HSE06+D3(BJ) run on O vacancy in the near-interface region of amorphous Al2O3 on a single WSe2 layer, layer: amorphous Al2O3, distance from interface 2: 2.5 Å, bonded atoms: 3 Al (remark: one site in one model) finished: total spin magnetization in charge state 0 = 0.00 Bohr magnetons, shortest Al-Al distance across the vacancy in charge state 0 = 2.71 angstrom
r²SCAN on r²SCAN+rVV10 geometries run on pristine (010) facet of Pnma NiSi (smallest lattice constant b), surface Si atom (bonded to 4 Ni and Si, and to O of the adsorbate; level with the adsorbate-free surface's top heavy atom) beside intact adsorbed Cr(CO)6, coverage 0.89 × 10¹⁴ cm⁻² (remark: the thin slab distorts; the surface is metastable, as it has a lower form; at best metastable, as a reacted form is lower) finished: Bader atomic charge q(Si) in the electronic ground state = 1.11 e, final-state Bader charge of Si, including the core-hole charge = 0.42 e
HSE06 run on an As vacancy near the interface of Al2O3 on In0.5Ga0.5As(110), 7.1 Å into the In0.5Ga0.5As from interface 1, the upper (110) face of In0.5Ga0.5As against Al2O3, at a site bonded to 2 Ga + 2 In (remark: one site in one model; one charge is only metastable; this method missed its lab check) finished: E_t − E_v (+1/-1), a-Al2O3 = 4.63 eV, E_C − E_t (+1/-1, a-Al2O3) = 0.81 eV
r²SCAN-D4//rev-vdW-DF2 run on solid Sc(C13H28N3)3 (C13H28N3 has SMILES CC(C)N=C([N-]C(C)C)N(C(C)C)C(C)C), molecular crystal, SG P21/c, 4 f.u./primitive cell, hypothetical packing modeled on the Ce analog (remark: the same calculation in rev-vdW-DF2 missed its lab check on differences between like compounds) finished: static sublimation energy without vibrational contributions = 150.1 kJ/mol, approximate solid-to-gas enthalpy change at 298 K (static energy change − 2RT) = 145.2 kJ/mol, DFT-D4 dispersion term in the electronic sublimation energy = 118.8 kJ/mol
ωB97M-V//ωB97X-D3(BJ) run on gas-phase silylation Ni(Me-amd)2 + Si2H6 → Ni(Me-amd)(SiH3) + SiH3N(C(CH3)(NCH3))(CH3), Me-amd: N,N'-dimethylacetamidinate (remark: not checked against measurements; spin-contaminated; a far lower saddle may exist) finished: ΔH_TS (298 K, singlet, step 2 of 2, vs. separated reactants) = 22.8 kJ/mol
LAK on r²SCAN geometries run on a-In–Ga–Zn–O with cation ratio In:Ga:Zn = 1:4:1, Ga atom (bonded to 4 O at 1.77 to 1.86 Å), quenched sample no. 6, free of defects (remark: such values missed their lab check; a learned potential made the glass) finished: quadrupole interaction constant C_Q of the ⁷¹Ga nucleus = -21.3 MHz
RPBE on r²SCAN geometries run on hexagonal Al1 C1 Ti2 (P63/mmc), Ca diffusion via vacancies, replacing aluminum, with an aluminum-site vacancy as its partner (remark: not checked against measurements; a structure wasn't relaxed in its final electronic state) finished: solute–vacancy binding enthalpy at 0 K (positive when the pair is bound) = 0.00 eV
HSE06-D3(BJ)//r²SCAN+rVV10 run on (2×1) Ge(100) with one hydrogen atom chemisorbed on each atom of the surface dimers, etch step (*Ge)2(*GeH)Ge• + Br2(g) → (*Ge)2(*GeH)GeBr + Br(g) (the dangling bond taking Br from Br2), 1.28 nm² surface cell (remark: its k-points omit Γ, so the gap may be too wide) finished: theoretical band gap of the thin slab before the reaction step, including surface states = 1.09 eV, vacuum-aligned HOMO level of the starting slab = -5.11 eV, LUMO level of the slab before the etch step (E_vac = 0) = -4.02 eV
PBEsol ΔSCF on r²SCAN geometries run on monoclinic hafnium(IV) oxide (P21/c), Ta on the Hf site next to Sn on the Hf site, charge -1, atom: Ta with 7 O at 1.90 to 2.19 Å, part of the defect (remark: such values missed their lab check, which had only other elements; the frozen core may make Ta's shifts 10 to 20% too large; less sure, as charge may have moved towards the hole) finished: Ta 4f core-level shift with respect to Ta_Hf in the +1 charge state = -1.29 eV
DD-PBE0 on HSE06 geometries run on α-Al2O3 (R-3c), Mo on Al's site, charge 0, spin 3/2, about C3 symmetry, nucleus: Al with 6 O at 1.84 to 1.97 Å, 2.84 Å from the atom with the most spin, mean of 3 alike finished: ²⁷Al nuclear quadrupole coupling constant (NQCC) = -1.93 MHz, integrated spin magnetization in the atom's Voronoi volume = 0.004 electrons
PBE0-D3(BJ)//ωB97X-D3(BJ) run on gas-phase formation of MoO(CH3S)Cl3 and HCl from MoOCl4 and CH3SH by protonolysis (remark: the same calculation in ωB97M-V missed its lab check on transition metals' reaction enthalpies) finished: reaction enthalpy ΔH_r (298 K) = -12.9 kJ/mol
HSE06 on r²SCAN geometries run on a-In-Zn-O (cation ratio In:Zn = 1:1), In atom (with a share of the trapped electrons; neighbours O at 2.16, 2.26, 2.27, 2.29 and 2.29 Å; nearest metal Zn at 3.13 Å; 1.96 Å from the defect) at an O vacancy (charge 0; the missing O was bonded to 3 In; nearest metals In at 2.0 Å, In at 2.3 Å, In at 2.6 Å, Zn at 3.2 Å and Zn at 3.3 Å) (remark: such values missed their lab check, which had only other elements; a learned potential made the glass; it may ionize in a larger cell) finished: C_Q(¹¹⁵In) = -95 MHz, quadrupole asymmetry parameter η = 0.21
r2SCAN run on interstitial H in a non-crystalline In-Al-Zn mixed oxide (In:Al:Zn = 3:1:2 by moles of metal), charge -1, hydroxyl O bonded to Zn at 1.93 Å and In at 2.29 and 2.37 Å, next O at 1.56 Å from H (remark: a learned potential made the glass; this method's wavenumbers just missed their lab check) finished: harmonic vibrational frequency of the O-H stretch = 2733 cm⁻¹, oxygen–hydrogen bond length = 1.016 angstrom, net Bader charge of H = 0.61 e
RPBE run on diffusion of the pair of substitutional Mo and a vacancy on Ti sites along the (011) twin boundary in C54 TiSi2, a, b, c in order of increasing length (remark: not checked against measurements) finished: barrier height for diffusive migration along [01-1] = 4.13 eV
PBEsol on HSE06 geometries run on C-type yttrium sesquioxide, F on the O site next to Ca on the Y site, charge +1, spin 1/2, on the Y site with 6 O at a mean 2.28 Å, about C1 symmetry, nucleus: O with 4 Y at 2.24 to 2.34 Å, 2.84 Å from the atom with the most spin finished: a_iso(¹⁷O) = -5.09 MHz, axial component of the ¹⁷O hyperfine tensor, (A∥ − A_iso)/2 = -15.8 MHz, integrated spin magnetization in the atom's Voronoi volume = 0.105 electrons
r²SCAN with half a core hole run on a-In–Ga–Zn–O with cation ratio In:Ga:Zn = 4:1:1, O atom (neighbours Ga at 1.88 Å (which has 4 O), In at 2.20 Å (5 O), In at 2.22 Å (6 O), In at 2.32 Å (6 O)), undefected host, quenched structure no. 7, broadening width 1 eV, energies corrected to reproduce the experimental peak in ZnO (remark: not checked against measurements; a learned potential made the glass) finished: O K-edge absorption intensity at the top of peak 1 of 3 (as a cross section) = 1.15 Mb, O K-edge XAS peak cross-section (peak 2 of 3) = 1.09 Mb, oxygen K-edge X-ray absorption cross section at peak 3 of 3 = 0.94 Mb
PBEsol run on La/Na co-substituted Sr4Ti3O10 (Ruddlesden-Popper phase, 1 La and 1 Na replacing Sr in 2 f.u.), lowest-energy configuration found, zero stress, SG P1, ideal RP-cell axes a ≤ b (remark: not checked against measurements; the Ruddlesden-Popper cell can't hold tilts that may lower it; the cell is polar, so this may be a frozen ferroelectric's response; includes local shifts around the defects) finished: point-charge polarization with formal ionic charges = 5.1 μC/cm2
harmonic transition-state theory on rev-vdW-DF2 run on reaction Ru(EtCp)2* + O* → Ru(EtCp)* + cyclo[C(CH2CH3)(O)CHCHCHCH]* on Ru(10-15) precovered with 5.9 O per nm², surface cell area 1.69 nm² (remark: this method missed its lab check on clean surfaces' barriers; the layer rearranges into a higher form than its reference, and a lower one may exist; an adsorbate's ring lies on the surface, and has nearly left its metal; an adsorbed state may be short-lived; the search may have missed a lower arrangement of the layer; only an estimate, as no saddle converged; may be too fast, as any rise to the separated fragments isn't counted) finished: log10 of the forward reaction rate per site in s⁻¹ at unit coverages and 200 °C = -9.7, log10 of the forward reaction rate per site in s⁻¹ at unit coverages and 300 °C = -5.5, log10 of the forward reaction rate per site in s⁻¹ at unit coverages and 400 °C = -2.6
harmonic transition-state theory on optB88-vdW//rev-vdW-DF2 run on the reaction SiH3CH3* → CH3* + SiH3* on Si-terminated IrSi(011) (axes b < a < c) precovered with 4.4 PF3 per nm², 1.57 nm² cell (remark: the same calculation in rev-vdW-DF2 missed its lab check on clean surfaces' barriers) finished: log10 of the forward rate constant in s⁻¹ at 200 °C = -10.3, log10 of the forward rate constant in s⁻¹ at 300 °C = -6.7, log10 of the forward rate constant in s⁻¹ at 400 °C = -4.2, log10 of the reactive sticking probability at 300 °C, assuming no blocking by the layer = -18.6
r²SCAN+rVV10 run on non-polar orthorhombic HfO2 (space group Pbcn) co-doped with 9.38 cat.% Sc and 9.38 cat.% V, unstressed, disorder represented by a single Hf26Sc3V3O64 quasirandom cell finished: ECN of O = 2.7, average first-shell bond length of O = 2.034 angstrom
r²SCAN with semicore states run on am-In2O3, In atom (bonded to 6 O at 2.08 to 2.33 Å), quenched sample no. 6, free of defects (remark: such values missed their lab check, which had only other elements; a learned potential made the glass) finished: C_Q(¹¹⁵In) = -207 MHz
ωB97M-V/SMD//B3LYP-D4 with no outer waters run on [Rh(H2O)6]³⁺(aq) + NH3(aq) ⇌ [Rh(NH3)(H2O)5]³⁺(aq) + H2O (remark: this method missed its lab check; the method's mean absolute error on like measurements is 9.3 log units) finished: log K for binding at 25 °C = 14.2, standard Gibbs free energy of reaction at 25 °C = -81.3 kJ/mol
PBEsol on HSE06 geometries run on tetragonal hafnium(IV) silicate (I41/amd), O vacancy next to Y on the Hf site, charge 0, spin 1/2, about Cs symmetry, nucleus: Hf with 8 O at 2.09 to 2.27 Å, 3.64 Å from the atom with the most spin (remark: this charge is never the stable one; the isotropic part lacks core polarization) finished: isotropic component of the ¹⁷⁷Hf hyperfine tensor = 27.3 MHz, axial part (A∥ − A_iso)/2 of the ¹⁷⁷Hf hyperfine tensor = 2.29 MHz
r²SCAN with semicore states run on a-In–Ga–Zn–O with cation ratio In:Ga:Zn = 1:2:1, O atom (bonded to 2 In and 1 Ga at 1.84 to 2.13 Å), quenched sample no. 6, free of defects (remark: such values missed their lab check; a learned potential made the glass) finished: electric quadrupole coupling constant C_Q of the O-17 nucleus = 5.89 MHz
ωB97X-D3(BJ) run on gaseous GeCl3(hfac), name: trichloro(hexafluoroacetylacetonato)germane finished: distance from the Ge centre to the nearest ligand Cl atom = 2.092 angstrom, max. central atom-ligand distance d(Ge-Cl) = 2.104 angstrom, distance from the Ge centre to the nearest ligand O atom = 1.784 angstrom, max. central atom-ligand distance d(Ge-O) = 2.901 angstrom, minimum Cl-Ge-Cl angle = 108 °, largest ∠Cl–Ge–Cl = 116 °
r2SCAN run on amorphous In-Ga oxide (In:Ga = 1:1), O atom (bonded to 1 In and 2 Ga; 3.70 Å from the defect) at an O vacancy with one H 2.6 Å away (charge -1; as H on metal; the missing O was bonded to 2 In and 1 Ga; the metals nearest to the vacant site are Ga at 1.6 Å, In at 1.9 Å, In at 2.0 Å, Ga at 3.6 Å and In at 3.7 Å) (remark: such values missed their lab check; a learned potential made the glass; metals trap two of the electrons, and in HSE06 such forms are almost never as stable as charge +1) finished: electric quadrupole coupling constant C_Q of the O-17 nucleus = 6.87 MHz, quadrupole asymmetry parameter η = 0.39
RPBE ΔSCF on r²SCAN+rVV10 geometries run on bare Pd(111), C atom (bonded to 3 H and O) of intact adsorbed MeOH, coverage 0.95 per nm² (remark: not checked against measurements) finished: core-level C 1s binding-energy shift (relative to C bonded to 3 H and O in gaseous MeOH, after adding the adsorbate-free surface's work function) = -1.51 eV
harmonic transition-state theory on optB88-vdW//rev-vdW-DF2 run on reaction NiCp(NO)* → Ni(cyclo[CCHCHCHCH])(NO)* + H* on Ni-terminated δ-Ni2Si(100) (axes b < a < c) precovered with 7.6 H per nm², surface cell area 1.05 nm² (remark: the same calculation in rev-vdW-DF2 missed its lab check on clean surfaces' barriers; the barrier may be too high, as the path starts above the reactants' lowest state; the layer rearranges into a higher form than its reference, and a lower one may exist; may be too fast, as any rise to the separated fragments isn't counted) finished: log10 of the reactive sticking probability at 300 °C, assuming no blocking by the layer = 0.0
rev-vdW-DF2 run on reaction Ru(acac)* → Ru* + acac* on Al/Ru-terminated RuAl(110), acac: acetylacetonate finished: d_TS(Ru-O), breaking bond = 2.77 angstrom, ν‡ (magnitude of the imaginary frequency, fixed slab) = 99 cm⁻¹, net Bader charge of the adsorbate at the transition state = -2.26 e, ZPE difference between transition state and initial state = -0.02 eV
r2SCAN run on rhombohedral LaAlO3 (R-3c), Mn on Al's site finished: shortest Mn–O bond length, q = 0 = 1.90 angstrom, distance of the Mn atom from the lattice site, charge 0 = 0.00 angstrom, shortest Mn–O bond length, q = -1 = 2.05 angstrom, distance of the Mn atom from the lattice site, charge -1 = 0.00 angstrom
r²SCAN+rVV10 run on HfF4 bulk (C2/c), etch reaction HfF4(s) + 2 THF(g) → HfF4(THF)2(g) finished: overall reaction energy, normalised to the number of atoms removed = 0.65 eV
r²SCAN+rVV10 run on pristine monoclinic ZrO2(001), etch step ClF3(g) → ClF (near the surface, with no covalent bond to it) + 2 F (each on 2 Zr), with the surface's O-Zr and O-O formed (ClF3 breaking its Cl-F bond), 1.07 nm² surface cell (remark: other bonds change too; the surface is metastable, as it has a lower form) finished: ZPVE correction to ΔE_rxn (product relative to separated reactants) = 0.00 eV